With SCAN+rVV10, we obtain for monoclinic InGaS2Te (Cc, No. 9) a ΔE_mix vs. Cc Ga2S2Te and Cc In2S2Te of 11.53 meV atom⁻¹.